First-principles data

At the HSE06 on r²SCAN geometries level, an In atom (bonded to 5 O; 3.89 Å from the defect) at an O vacancy (charge 0; the missing O was bonded to 3 In; nearest metals In at 1.7 Å, In at 1.8 Å, In at 2.1 Å, In at 3.5 Å and In at 3.8 Å) in non-crystalline In-Zn oxide of metal composition In:Zn = 5:1 (remark: such values missed their lab check, which had only other elements; a learned potential made the glass; it may ionize in a larger cell) shows a QCC C_Q for In-115 of 166 MHz.
According to harmonic transition-state theory on RPBE//rev-vdW-DF2, the splitting of adsorbed SiBrCl$_2$ into adsorbed SiCl$_2$ and one bromine adatom on the silicon-terminated (210) face of HfSi (axis lengths b < c < a) has a lg(k$_{fwd}$/s⁻¹) at 200 °C of 12.1, a lg(k$_{fwd}$/s⁻¹) at 300 °C of 12.2, a lg(k$_{fwd}$/s⁻¹) at 400 °C of 12.2 and a log10 of the backward rate constant in site⁻¹ s⁻¹ at 300 °C and unit coverages of 10.0.
At the RPBE + harmonic transition-state theory on rescaled rev-vdW-DF2 geometries and vibrations level, inward diffusion of O at the Si/Ti-terminated C54-TiSi2(131) surface (axes a < b < c, 1.4 O atoms/nm², from its most stable site on the surface to that up to 2.15 Å deep) (remark: not checked against measurements) shows a decimal logarithm of the rate constant k in reciprocal seconds at 200 °C of -12.2, a decimal logarithm of the rate constant k in reciprocal seconds at 300 °C of -7.8 and a decimal logarithm of the rate constant k in reciprocal seconds at 400 °C of -4.7.
At the LAK on r²SCAN geometries level, an O atom (bonded to 1 In, 1 Ga and 2 Zn; 3.97 Å from the defect) at interstitial H (charge +1; as a hydroxyl; nearest metals In at 2.6 Å, In at 2.7 Å, In at 2.8 Å, In at 2.9 Å and Ga at 3.1 Å) in amorphous 4:2:3 indium-gallium-zinc oxide (remark: such values missed their lab check; a learned potential made the glass) shows a ¹⁷O quadrupole coupling C_Q (eQV_zz/h) of -2.27 MHz.
According to r2SCAN meta-GGA, an Al dangling bond (backed by three N) with Si in place of the Al near the interface of Si3N4 on the polar faces of Al0.25Ga0.75N (0.7 Å into the Al0.25Ga0.75N from interface 1, the metal face, (0001), of Al0.25Ga0.75N against Si3N4) (remark: one site in one model; one charge is only metastable; the carrier is trapped on other atoms nearby; the same calculation in HSE06 missed its lab check) has a (0/-1) charge transition level above the VBM of Al$_{0.25}$Ga$_{0.75}$N of 3.73 eV.
According to HSE06 hybrid DFT, $\mathrm{Zn_{Si}}$-$\mathrm{Ni_{i}}$ in Si-I (charge 0, spin 1, about C3v symmetry, nucleus: Si with 4 Si at 2.36 Å, 5.99 Å from the atom with the most spin, mean of 6 alike) (remark: the ground state is unsure; the isotropic part lacks core polarization) has an isotropic hyperfine constant a(²⁹Si) of -6.72 MHz and an anisotropic part b of the silicon-29 hyperfine interaction (where A∥ = a + 2b) of -1.32 MHz.
At the LDA on r²SCAN+rVV10 geometries level, an unsupported (101) nanosheet comprising 12 cationic layers of orthorhombic Pca21-HfO$_2$ (polar direction c, 36 Å² surface cell with 1 F⁻ attached to the positive face and 1 O exchanged for F on the negative face) (remark: not checked against measurements; the bare film is only metastable) shows a formation energy per surface charge pair from the bare film and HF, with H$_2$O as byproduct (negative values are favorable) of -4.950 eV.
At the transition-state theory with Eckart tunneling on ωB97M-V//ωB97X-D3(BJ) level, the gas-phase protonolysis NiCl$_2$ + HN(CH$_3$)$_2$ → Ni(N(CH$_3$)$_2$)Cl + HCl (remark: this method missed its lab check on rates; the pair may be trapped as a complex) shows a log10 k at 100 °C (high-pressure limit, k in cm³ molecule⁻¹ s⁻¹) of -20.9, a log10 k at 200 °C (high-pressure limit, k in cm³ molecule⁻¹ s⁻¹) of -19.3, a log10 k at 300 °C (high-pressure limit, k in cm³ molecule⁻¹ s⁻¹) of -18.1 and a log10 k at 400 °C (high-pressure limit, k in cm³ molecule⁻¹ s⁻¹) of -17.3.